Computed values

Mo2Fe5SiB2 (P4/mbm)
functional: r²SCAN
principal component of the electric field gradient at the molybdenum site: 7.99 ×10²¹ V/m²
EFG asymmetry parameter η at the Mo site: 0.75
absolute value of eQV_zz/h at the molybdenum nucleus: 4.25 MHz
position of the highest-frequency peak in the molybdenum NQR spectrum: 1.17 MHz
principal component of the electric field gradient at the silicon site: 1.63 ×10²¹ V/m²
EFG asymmetry parameter η at the Si site: 0.00

K₂PuI₄Br₂ (#12)
functional: r2SCAN+U
principal component of the electric field gradient at the potassium site: -0.97 ×10²¹ V/m²
EFG asymmetry parameter η at the K site: 0.15
absolute value of eQV_zz/h at the potassium nucleus: 1.41 MHz
position of the highest-frequency peak in the potassium NQR spectrum: 0.706 MHz
principal component of the electric field gradient at the iodine site: 17.2 ×10²¹ V/m²
EFG asymmetry parameter η at the I site: 0.43

LaCuGa2 (Cmmm)
functional: r²SCAN
principal component of the electric field gradient at the lanthanum site: 2.90 ×10²¹ V/m²
EFG asymmetry parameter η at the La site: 0.38
absolute value of eQV_zz/h at the lanthanum nucleus: 14.4 MHz
position of the highest-frequency peak in the lanthanum NQR spectrum: 3.05 MHz
principal component of the electric field gradient at the copper site: -1.19 ×10²¹ V/m²
EFG asymmetry parameter η at the Cu site: 0.08

K₂CAsPO₇ (#11)
functional: r²SCAN
principal component of the electric field gradient at the arsenic site: -26.8 ×10²¹ V/m²
EFG asymmetry parameter η at the As site: 0.47
absolute value of eQV_zz/h at the arsenic nucleus: 202 MHz
position of the highest-frequency peak in the arsenic NQR spectrum: 105 MHz
principal component of the electric field gradient at the phosphorus site: 5.03 ×10²¹ V/m²
EFG asymmetry parameter η at the P site: 0.78

Cs2AgP (Cmcm)
functional: r2SCAN+rVV10
principal component of the electric field gradient at the phosphorus site: -2.94 ×10²¹ V/m²
EFG asymmetry parameter η at the P site: 0.46

Li4Ta3NbO12 (R3)
functional: r²SCAN
principal component of the electric field gradient at the niobium site: 1.61 ×10²¹ V/m²
EFG asymmetry parameter η at the Nb site: 0.00
absolute value of eQV_zz/h at the niobium nucleus: 12.5 MHz
position of the highest-frequency peak in the niobium NQR spectrum: 2.08 MHz

SrIn₂Cl₈ (#13)
functional: r2SCAN+rVV10
principal component of the electric field gradient at the strontium site: 1.55 ×10²¹ V/m²
EFG asymmetry parameter η at the Sr site: 0.31
absolute value of eQV_zz/h at the strontium nucleus: 11.4 MHz
position of the highest-frequency peak in the strontium NQR spectrum: 1.89 MHz
principal component of the electric field gradient at the indium site: -5.61 ×10²¹ V/m²
EFG asymmetry parameter η at the In site: 0.61

CaCuSF (P4/nmm)
functional: r²SCAN
principal component of the electric field gradient at the fluorine site: 1.42 ×10²¹ V/m²
EFG asymmetry parameter η at the F site: 0.00

Zn₂GeSiP₄ (#82)
functional: r²SCAN
principal component of the electric field gradient at the germanium site: -0.24 ×10²¹ V/m²
EFG asymmetry parameter η at the Ge site: 0.00
absolute value of eQV_zz/h at the germanium nucleus: 1.14 MHz
position of the highest-frequency peak in the germanium NQR spectrum: 0.191 MHz
principal component of the electric field gradient at the silicon site: 0.059 ×10²¹ V/m²
EFG asymmetry parameter η at the Si site: 0.00

SrAgGa (#187)
functional: r²SCAN
principal component of the electric field gradient at the strontium site: -2.01 ×10²¹ V/m²
EFG asymmetry parameter η at the Sr site: 0.00
absolute value of eQV_zz/h at the strontium nucleus: 14.8 MHz
position of the highest-frequency peak in the strontium NQR spectrum: 2.47 MHz
principal component of the electric field gradient at the silver site: 14.2 ×10²¹ V/m²
EFG asymmetry parameter η at the Ag site: 0.00

NaMgF₃ (#62)
functional: r²SCAN
principal component of the electric field gradient at the sodium site: -0.61 ×10²¹ V/m²
EFG asymmetry parameter η at the Na site: 0.15
absolute value of eQV_zz/h at the sodium nucleus: 1.52 MHz
position of the highest-frequency peak in the sodium NQR spectrum: 0.764 MHz
principal component of the electric field gradient at the magnesium site: 0.123 ×10²¹ V/m²
EFG asymmetry parameter η at the Mg site: 0.91

C14H14F2N2NiO10S2 (P-1)
functional: r2SCAN+rVV10
principal component of the electric field gradient at the nitrogen site: 6.61 ×10²¹ V/m²
EFG asymmetry parameter η at the N site: 0.52
absolute value of eQV_zz/h at the nitrogen nucleus: 3.27 MHz
position of the highest-frequency peak in the nitrogen NQR spectrum: 2.87 MHz
principal component of the electric field gradient at the nickel site: 3.95 ×10²¹ V/m²
EFG asymmetry parameter η at the Ni site: 0.57

Cs₃Ga₂S₄ (#15)
functional: r2SCAN+rVV10
principal component of the electric field gradient at the gallium site: -2.85 ×10²¹ V/m²
EFG asymmetry parameter η at the Ga site: 0.98
absolute value of eQV_zz/h at the gallium nucleus: 11.8 MHz
position of the highest-frequency peak in the gallium NQR spectrum: 6.78 MHz

BaNi4Bi12 (Im-3)
functional: r2SCAN+rVV10
principal component of the electric field gradient at the barium site: 0.00 ×10²¹ V/m²
principal component of the electric field gradient at the nickel site: -0.86 ×10²¹ V/m²
EFG asymmetry parameter η at the Ni site: 0.00
absolute value of eQV_zz/h at the nickel nucleus: 3.37 MHz
position of the highest-frequency peak in the nickel NQR spectrum: 1.69 MHz
principal component of the electric field gradient at the bismuth site: -19.9 ×10²¹ V/m²

Ba₈Au₄Zn (#12)
functional: r²SCAN
principal component of the electric field gradient at the zinc site: -2.25 ×10²¹ V/m²
EFG asymmetry parameter η at the Zn site: 0.99
absolute value of eQV_zz/h at the zinc nucleus: 6.63 MHz
position of the highest-frequency peak in the zinc NQR spectrum: 1.76 MHz

KAuPaTe₃ (#63)
functional: r2SCAN+rVV10
principal component of the electric field gradient at the potassium site: -0.114 ×10²¹ V/m²
EFG asymmetry parameter η at the K site: 0.89
absolute value of eQV_zz/h at the potassium nucleus: 0.166 MHz
position of the highest-frequency peak in the potassium NQR spectrum: 0.093 MHz